Computed values

Zn₂Mg₂S₃Se (Amm2, no. 38); DFT (PBEsol); calculated band gap Eg: 2.16 eV